With rev-vdW-DF2, we obtain for PtF6 adsorbed on Pt(111) (remark: this method missed its lab check on binding energies) a harmonic free energy of adsorption at 10 Pa (200 °C) of -1.92 eV, a harmonic free energy of adsorption at 10 Pa (300 °C) of -1.66 eV and a harmonic free energy of adsorption at 10 Pa (400 °C) of -1.40 eV.
Calculations on a surface O atom (bonded to 2 Al, and to W of the adsorbate; accepting an H bond from O; level with the adsorbate-free surface's top heavy atom) beside the adsorbed product of the step O-H* + W(NtBu)2(NMe2)2 → O-W(NtBu)2(NMe2)* + HNMe2 on hydroxylated α-Al2O3(0001), with 15.3 bridging OH per nm² (coverage 0.73 per nm²) with PBEsol ΔSCF on r2SCAN+rVV10 geometries (remark: its lab check passed, but had no case like this; the product may have lower forms) yield a core-level O 1s binding energy (from the vacuum level of the adsorbate-free surface, calibrated to one measured line) of 533.76 eV and a core-level O 1s binding-energy shift (relative to the substrate's own line) of -0.58 eV.
With r2SCAN+rVV10, we obtain for a surface O atom (bonded to Si, and to O of the adsorbate; 2.0 Å below the adsorbate-free surface's top heavy atom) beside adsorbed atomic O on non-crystalline SiO2 carrying 4.1 fluorine atoms per nm² of surface (θ = 0.69 nm⁻²) (remark: one small patch, and a learned potential made the glass; the surface is metastable, as it has a lower form; a bond of the surface opens) a bond length O-Si of 1.65 Å and a bond length O-O (to the adsorbate) of 1.46 Å.
Calculations on Bi on Ti's site in anatase TiO2 [I41/amd] (net spin 1 μB at charge 0 and 0 μB at charge -1) with DD-r2SCAN + one-dimensional multiphonon theory with HSE06 coupling (remark: one charge is never the lowest (negative U); the host also self-traps holes; other routes probably dominate; such values missed their lab check badly, and real capture can be far faster) yield a direct multiphonon capture cross-section at 300 K (hole capture at charge -1) of 2.1e-23 cm².
Calculations on an In atom (bonded to 6 O at 2.13 to 2.30 Å) in a-In-Ga-O (cation ratio In:Ga = 2:1) (non-defective cell, melt-quench realization 5) with LAK on r2SCAN geometries (remark: such values missed their lab check, which had only other elements; a learned potential made the glass) yield a quadrupole coupling C_Q of ¹¹⁵In of 180 MHz.
With r2SCAN, we obtain for a substitutional zirconium impurity at the scandium site next to a substitutional aluminum impurity at the scandium site in cubic Sc2O3 [Ia-3] (charge +1, on the Sc site with 6 O at 2.12 Å and the Sc site with 6 O at 2.08 to 2.16 Å, atom: Zr with 6 O at 2.06 to 2.16 Å, part of the defect) a Bader charge of Zr (ground state) of 2.61 e.
With LDA, we obtain for cation-anion co-doped m-Hf0.5Zr0.5O2 (P21/c), Sc on 3.12% of cation sites, F on 1.56% of anion sites (0 GPa, Zr16Hf15ScO63F quasirandom supercell, single configuration) (remark: not checked against measurements) a shortest edge of the pseudocubic cell of 5.070 Å, a middle edge of the pseudocubic cell of 5.156 Å and a longest edge of the pseudocubic cell of 5.232 Å.
Calculations on interstitial Al at the Σ5 (210)[001] symmetric tilt grain boundary in rock-salt TiN (0.80 nm² per solute atom) with PBEsol (remark: not checked against measurements) yield a segregation energy from an interstitial site in bulk TiN (negative if bound) (most stable site) of -7.56 eV.